compound; symmetry; system; theory; substitution energy E_sub [eV]
trigonal tantalum tungsten molybdenum phosphide (TaWMoP₃); #156; Zr(Ta) center, substitution level 1/4; PBE; -0.70